Computed values

- ordered Zr₀.₅Ti₀.₅S₃, nanosheet, +3% equibiaxial in-plane strain: DFT-PBEsol (remark: doubtful) electron affinity 5.18 eV
- S1 Se1 Zr1, nanosheet: DFT-PBEsol (remark: doubtful) electron affinity 5.18 eV